Q: What does DFT-LDA give for a sheet of PbBr2?
A: The calculated smallest valence-to-conduction band gap at the same k-point is 3.004 eV.

Task: estimate the HSEsol result for a sheet of MoSSe (two layers, parallel, S over Se).
Answer: calculated smallest valence-to-conduction band gap at the same k-point 1.619 eV

Q: What does DFT-LDA give for a sheet of WSTe (parallel bilayer, S-on-W stacking)?
A: The calculated smallest valence-to-conduction band gap at the same k-point is 0.693 eV.

Q: What does PBE+D3 give for a sheet of GaTe?
A: The calculated smallest valence-to-conduction band gap at the same k-point is 1.748 eV.

Q: What does HSE06 hybrid DFT give for a sheet of MoTe2 (two layers, parallel, Te over a hollow)?
A: The calculated smallest valence-to-conduction band gap at the same k-point is 1.562 eV.

Q: What does r2SCAN meta-GGA give for a sheet of SnSe2 (parallel bilayer, Se-on-Sn stacking)?
A: The calculated smallest valence-to-conduction band gap at the same k-point is 1.063 eV.

Q: What does HSE06 hybrid DFT give for a sheet of SbBiSeTe2 (two layers, turned 180°, Te over Te)?
A: The calculated smallest valence-to-conduction band gap at the same k-point is 1.090 eV.

Task: estimate the rev-vdW-DF2 result for a sheet of GaSe (two layers, turned 180°, Se over Se).
Answer: calculated smallest valence-to-conduction band gap at the same k-point 1.590 eV

Task: estimate the DFT-LDA result for a sheet of BiSbS3.
Answer: calculated smallest valence-to-conduction band gap at the same k-point 1.172 eV

Task: estimate the PBE+D2 result for a sheet of GeSb2Te4.
Answer: calculated smallest valence-to-conduction band gap at the same k-point 0.577 eV

Task: estimate the PBE+D3(BJ) result for a sheet of InGaSe2 (180°-twisted bilayer with Se in the hollow position).
Answer: calculated smallest valence-to-conduction band gap at the same k-point 1.103 eV

Task: estimate the revPBE+D3(BJ) result for a sheet of Bi2SeTe2 (bilayer, 0° twist, Te atop Te).
Answer: calculated smallest valence-to-conduction band gap at the same k-point 0.650 eV